First-principles data

crystal; case; functional; remark; result
amorphous multicomponent oxide with In, Ga and Zn cations in a mole ratio of 1:2:1; O atom (bonded to 1 In and 2 Ga at 1.87 to 2.09 Å), defect-free, melt-quenched sample 3; r2SCAN with semicore states; "such values missed their lab check; a learned potential made the glass"; ¹⁷O quadrupole coupling C_Q (eQV_zz/h) 4.98 MHz
amorphous multicomponent oxide with In, Ga and Zn cations in a mole ratio of 1:1:4; "O atom (bonded to 1 In and 3 Zn; 3.63 Å from the defect) at an O vacancy (charge +2; the missing O was bonded to 1 In, 1 Ga and 1 Zn; nearest metals In at 2.3 Å, Zn at 2.5 Å, Ga at 2.7 Å, In at 3.4 Å and In at 3.5 Å)"; r²SCAN; "such values missed their lab check; a learned potential made the glass"; "¹⁷O quadrupole coupling C_Q (eQV_zz/h) 2.94 MHz; η (EFG) 0.36"
InGaZnO4 (amorphous, low density, 4.75 g/cm³); "O atom (bonded to 3 In; 3.45 Å from the defect) at an O vacancy holding one H (charge -1; as H on metal; the missing O was bonded to 2 In, 1 Ga and 1 Zn; nearest metals Ga at 1.7 Å, Zn at 2.6 Å, In at 2.6 Å, In at 3.0 Å and Zn at 3.4 Å)"; LAK on r2SCAN geometries; "such values missed their lab check; a learned potential made the glass; it may ionize in a larger cell; metals trap two of the electrons, and in HSE06 such forms are almost never as stable as charge +1; includes a lasting rearrangement of the glass"; ¹⁷O quadrupole coupling C_Q (eQV_zz/h) 4.79 MHz
amorphous multicomponent oxide with In, Ga and Zn cations in a mole ratio of 2:2:1; O atom (bonded to 1 In, 1 Ga and 1 Zn at 1.86 to 2.09 Å), defect-free, melt-quenched sample 6; r2SCAN with semicore states; "such values missed their lab check; a learned potential made the glass"; ¹⁷O quadrupole coupling C_Q (eQV_zz/h) 2.88 MHz
amorphous multicomponent oxide with In, Ga and Zn cations in a mole ratio of 10:1:1; O atom (bonded to 4 In at 2.19 to 2.36 Å), defect-free, melt-quenched sample 3; r²SCAN; "such values missed their lab check; a learned potential made the glass"; "¹⁷O quadrupole coupling C_Q (eQV_zz/h) -1.49 MHz; η (EFG) 0.80"
amorphous multicomponent oxide with In, Ga and Zn cations in a mole ratio of 1:3:6; "O atom (bonded to 1 Ga and 3 Zn; to 1 Ga and 2 Zn without the defect; 3.49 Å from the defect) at interstitial H (charge +1; as a hydroxyl; nearest metals Zn at 2.4 Å, Ga at 2.4 Å, Ga at 2.5 Å, Ga at 2.5 Å and Zn at 2.6 Å)"; r²SCAN; "such values missed their lab check; a learned potential made the glass; includes a lasting rearrangement of the glass; the sign means little, as η is near 1"; "¹⁷O quadrupole coupling C_Q (eQV_zz/h) -3.48 MHz; η (EFG) 0.92"
amorphous In-Ga-Zn oxide (In:Ga:Zn = 2:1:2); "O atom (bonded to 2 In and 2 Zn; 3.14 Å from the defect) at an O vacancy (charge 0; the missing O was bonded to 3 In; nearest metals In at 1.8 Å, In at 1.9 Å, In at 2.5 Å, In at 3.2 Å and Zn at 3.5 Å)"; LAK on r2SCAN geometries; "such values missed their lab check; a learned potential made the glass"; ¹⁷O quadrupole coupling C_Q (eQV_zz/h) -1.86 MHz
non-crystalline Ga-Zn oxide of metal composition Ga:Zn = 5:1; O atom (bonded to 2 Ga and 1 Zn at 1.83 to 1.98 Å), defect-free, melt-quenched sample 1; HSE06 on r2SCAN geometries; "such values missed their lab check; a learned potential made the glass"; ¹⁷O quadrupole coupling C_Q (eQV_zz/h) 4.78 MHz
amorphous In2O3; O atom (bonded to 3 In at 2.08 to 2.10 Å), defect-free, quenched sample 1; LAK on r2SCAN geometries; "such values missed their lab check; a learned potential made the glass"; ¹⁷O quadrupole coupling C_Q (eQV_zz/h) -2.04 MHz
amorphous Ga2O3 (a-Ga2O3); "O atom (bonded to 3 Ga; 2.48 Å from the defect) at interstitial H (charge -1; as a hydroxyl; nearest metals Ga at 2.4 Å, Ga at 2.4 Å, Ga at 2.8 Å, Ga at 3.0 Å and Ga at 3.3 Å)"; r²SCAN; "such values missed their lab check; a learned potential made the glass; metals trap two of the electrons, and in HSE06 such forms are almost never as stable as charge +1; includes a lasting rearrangement of the glass"; "¹⁷O quadrupole coupling C_Q (eQV_zz/h) 4.85 MHz; η (EFG) 0.49"
non-crystalline In-Zn oxide of metal composition In:Zn = 5:1; "O atom (bonded to 4 In; 3.32 Å from the defect) at an O vacancy (charge +2; the missing O was bonded to 1 In and 2 Zn; nearest metals In at 2.4 Å, Zn at 2.4 Å, Zn at 2.7 Å, In at 3.6 Å and In at 3.7 Å)"; r²SCAN; "such values missed their lab check; a learned potential made the glass; the sign means little, as η is near 1"; "¹⁷O quadrupole coupling C_Q (eQV_zz/h) 2.26 MHz; η (EFG) 0.99"
amorphous multicomponent oxide with In, Ga and Zn cations in a mole ratio of 1:3:2; "O atom (bonded to 3 Ga and 1 Zn; to 3 Ga without the defect; 2.60 Å from the defect) at an O vacancy holding two H (charge 0; as two H on metals; the missing O was bonded to 1 Ga and 3 Zn; nearest metals Ga at 1.8 Å, Zn at 2.0 Å, Zn at 2.2 Å, Zn at 2.2 Å and Ga at 3.0 Å)"; LAK on r2SCAN geometries; "such values missed their lab check; a learned potential made the glass; the sign means little, as η is near 1"; ¹⁷O quadrupole coupling C_Q (eQV_zz/h) -2.69 MHz
non-crystalline In-Ga oxide of metal composition In:Ga = 3:1; "O atom (bonded to 2 In and 2 Ga; 3.54 Å from the defect) at an O vacancy holding one H (charge -1; as H on metal; the missing O was bonded to 3 In and 1 Ga; nearest metals In at 2.1 Å, Ga at 2.2 Å, In at 2.5 Å, In at 2.7 Å and In at 3.7 Å)"; LAK on r2SCAN geometries; "such values missed their lab check; a learned potential made the glass; it may ionize in a larger cell; metals trap two of the electrons, and in HSE06 such forms are almost never as stable as charge +1; the sign means little, as η is near 1"; ¹⁷O quadrupole coupling C_Q (eQV_zz/h) -1.58 MHz
non-crystalline In-Zn oxide of metal composition In:Zn = 1:1; "O atom (bonded to 4 In; 3.83 Å from the defect) at interstitial H (charge -1; as H on metal; nearest metals In at 1.8 Å, Zn at 2.3 Å, Zn at 2.7 Å, Zn at 2.9 Å and Zn at 3.0 Å)"; LAK on r2SCAN geometries; "such values missed their lab check; a learned potential made the glass; usually not the lowest form at this charge; includes a lasting rearrangement of the glass"; ¹⁷O quadrupole coupling C_Q (eQV_zz/h) 0.92 MHz
amorphous In-Ga-Zn oxide (In:Ga:Zn = 2:3:1); O atom (bonded to 3 In and 1 Zn at 2.00 to 2.23 Å), defect-free, quenched sample 1; r²SCAN; "such values missed their lab check; a learned potential made the glass"; "¹⁷O quadrupole coupling C_Q (eQV_zz/h) 2.46 MHz; η (EFG) 0.61"
amorphous multicomponent oxide with In, Ga and Zn cations in a mole ratio of 2:1:1; "O atom (bonded to 3 In and 1 Ga; 2.74 Å from the defect) at an O vacancy holding two H (charge 0; as two H on metals; the missing O was bonded to 3 In and 1 Zn; nearest metals In at 2.0 Å, In at 2.2 Å, In at 2.3 Å, Zn at 3.1 Å and Ga at 3.6 Å)"; LAK on r2SCAN geometries; "such values missed their lab check; a learned potential made the glass"; ¹⁷O quadrupole coupling C_Q (eQV_zz/h) 2.39 MHz